Task: estimate the r2SCAN result for Co1 Fe3 [No. 187].
Answer: largest atomic moment 2.84 μB, magnetisation 2.49 T, size of the spin polarisation at Fermi level 73 % and lead of parallel spins over the best other order 45 meV per magnetic atom
In the lab, Co1 Fe3 (phase not stated) shows a saturation magnetisation of 2.504 T (298 K).

Q: What does r2SCAN+U+rVV10 give for Rb2Cu(SO4)2·6H2O [No. 14] (remark: the magnetic order is undecided)?
A: The largest atomic moment is 0.78 μB, the magnetisation is 0.04 T and the lead of parallel spins over the best other order is 0.0 meV per magnetic atom.

Q: What does r2SCAN give for MnPd5 [Cmmm] (remark: the magnetic order is undecided)?
A: The largest atomic moment is 4.18 μB, the magnetisation is 0.72 T, the size of the spin polarisation at Fermi level is 27 % and the lead of parallel spins over the best other order is 3 meV per magnetic atom.

Task: estimate the r2SCAN result for O1 Ti3 Zn2 [No. 213] (remark: the magnetic order is undecided).
Answer: largest atomic moment 0.32 μB, magnetisation 0.23 T, size of the spin polarisation at Fermi level 35 % and lead of parallel spins over the best other order 1 meV per magnetic atom

Q: What does r2SCAN give for Cd1 Zn2 Zr2 [No. 139] (remark: the magnetic order is undecided)?
A: The largest atomic moment is 0.25 μB, the magnetisation is 0.00 T, the size of the spin polarisation at Fermi level is 0.00 % and the lead of parallel spins over the best other order is -1 meV per magnetic atom.

Q: What does r2SCAN give for Ruddlesden–Popper Sr3V2O7 (remark: the magnetic order is undecided)?
A: The largest atomic moment is 0.81 μB, the magnetisation is 0.16 T, the size of the spin polarisation at Fermi level is 100 % and the lead of parallel spins over the best other order is 0.0 meV per magnetic atom.

Q: What does HSE06 give for CdZnMnTe3 [Imm2]?
A: The largest atomic moment is 4.50 μB and the magnetisation is 0.00 T.

Q: What does r2SCAN+U give for Li1 Ni3 O4 [No. 12]?
A: The largest atomic moment is 1.66 μB, the magnetisation is 0.17 T and the lead of parallel spins over the best other order is -48.1 meV per magnetic atom.